Computed values

Crystal, Space group, Case, Functional, Remark, net spin moment [μ_B/atom], observed
NbMnFeAl(110) slab, F-43m, 10.4 Å film, r²SCAN, -, 1.00, -
CsYMnBr6(11-20) slab, P312, 3.5 Å film, r²SCAN, -, 0.56, -
La2CoCuO6, R-3, "(11-20) surface, 8.2 Å film", r²SCAN, doubtful, 0.27, -
Mn4CoNiAl2, P-4m2, -, r²SCAN, -, 1.93, -
Mo2VO6(001) slab, P4_2/mnm, 8.3 Å film, BEEF-vdW, doubtful: the cell's symmetry or starting geometry may have kept it from a lower structure, 0.16, -
Co3Pt, I4/mmm, "(100) surface, 3.6 Å film", r²SCAN+SOC, -, 1.63, -
TaCo3, I4/mmm, -, HSE, -, 0.95, -
BaSr2RhO5, Immm, -, r²SCAN+D3(BJ)-ATM, -, 0.11, -
CaMnF6(010) slab, C2/m, 11.4 Å film, GGA-PBEsol, -, 0.38, -
TiCo6Sn6, P6/mmm, -, BEEF-vdW, -, 0.07, -
TiWCo6Al4, Pmmm, -, GGA-PBEsol, -, 0.27, -
RbCo3O6, -, "(010) surface slab, about 13 Å thick (on the ordered crystal's own axes)", GGA-PBEsol, -, 0.33, -
layered perovskite K2NiF4, -, -, GGA-PBEsol, not the ground state, 0.29, -
HfIrCoIn, F-43m, -, HSEsol, -, 0.25, -
CaCu3Si2Ge2O12, C2/m, -, DFT-LDA, -, 0.15, -
CrCo5(010) slab, Cm, 3.7 Å film, GGA-PBEsol, doubtful, 1.14, -
WMo2Cr(110) slab, F-43m, 4.3 Å film, PBEsol+SOC, -, 0.06, -
Ru2CoNi2Al3(11-20) slab, R3m, 10.2 Å film, r²SCAN, -, 0.44, -
TaFeTe2, P3m1, "two-dimensional structure, 1 layer", DFT-LDA, -, 0.09, -
MnFeGe, Pmmn, -, GGA-PBEsol, -, 1.58, -
Ti3Ru(110) slab, Fm-3m, 11.0 Å film, r²SCAN, -, 0.71, -
PdCrO4, I41md, "(110) surface, 4.5 Å film", GGA-PBEsol, -, 0.00, -
CoPt3(110) slab, P4/mmm, 3.8 Å film, r²SCAN, -, 0.88, -
MnFe6Al5, Cmmm, -, BLYP, -, 0.39, -
UIr2Si2, P4/nmm, -, GGA-PBEsol, not the ground state, 0.21, -
KFeCl4(001) slab, P2_1/c, 9.7 Å film, HSEsol, -, 0.83, -
CrRuIrGa, -, "(110) surface slab, about 10 Å thick, with Mo for the outermost Cr", r²SCAN, -, 0.39, -
L21 TiFe2Al, -, -, GGA-PBEsol, -, 0.23, TiFe2Al (phase not stated): saturation moment per atom 0.0275 μB (4.2 K)
MgMnBi2S4Cl2, C2/m, -, GGA-PBEsol, not the ground state, 0.50, -
CsCoF3(11-20) slab, P6_3/mmc, 6.2 Å film, r²SCAN+rVV10, -, 0.60, -
RhCo8, I4/mmm, -, r²SCAN, -, 1.77, -
Co3Ni2O8(100) slab, C2/m, 13.3 Å film, vdW-DF, -, 0.30, -